According to r2SCAN+D3(BJ)-ATM, monoclinic AuGeTaO₅ in C2/c, #15 (remark: doubtful: it includes the strain energy of another functional's geometry) has an E_form of -1.86 eV per atom.

At the PET-OMAD-S+D3(BJ) (machine-learned potential) level, rhombohedral Mg₂Cd₂S₃Te in R3m, #160 shows an E_form of -0.94 eV per atom.

At the LDA level, Mo2PtCu in Pmm2 shows an E_form of -0.08 eV per atom.

According to OFR2, rhombohedral LaCaS₂ in R3̄m, #166 has an E_form of -2.28 eV per atom.

According to LDA, hexagonal Ti₂ScB₆ in P6/mmm, #191 (remark: doubtful: it includes the strain energy of another functional's geometry) has an E_form of -1.06 eV per atom.

At the HSE06 level, orthorhombic VMo₃ in Cmcm, #63 (remark: doubtful: it includes the strain energy of another functional's geometry) shows an E_form of -0.10 eV per atom.

At the PET-MAD-S 1.6 (machine-learned potential) level, hexagonal ZnPtBa in P6̄m2, #187 shows an E_form of -0.76 eV per atom.

At the HSE06 level, rhombohedral PtTa in R3̄m, #166 (remark: doubtful: it includes the strain energy of another functional's geometry) shows an E_form of -0.41 eV per atom.

According to r2SCAN+rVV10, rhombohedral Cr₄Te₅Se₃ in R3, #146 has an E_form of -0.41 eV per atom.

At the PBEsol level, Sc2PdAu in P4/mmm shows an E_form of -0.85 eV per atom.

According to PET-OMat-S (machine-learned potential), orthorhombic Ga₂InP₃ in C222₁, #20 has an E_form of -0.34 eV per atom.

According to LDA+SOC, PtIn2 in Fm-3m has an E_form of -0.48 eV per atom.

According to optB88-vdW, tetragonal Mn₂SrC₂ in I4/mmm, #139 (remark: doubtful: it relaxed to a cell whose proportions differ from the given one's by over 8%) has an E_form of -0.22 eV per atom.

At the vdW-DF2 level, rhombohedral Al₄ZnP₄S in R3m, #160 shows an E_form of -0.90 eV per atom.

According to MS-B86bl, tetragonal In₃MgBa in I4mm, #107 has an E_form of -0.38 eV per atom.

According to r²SCAN, MgB2Se2S2 in Cm has an E_form of -0.59 eV per atom.